{"compound": "IrRhHgGa", "space_group": "F-43m", "method": "MS2", "density of electronic states g(E) within roughly 0.2 eV on either side of the Fermi level [states/eV per atom]": 0.342, "Fermi velocity averaged over the Fermi surface [10⁵ m/s]": 6.561}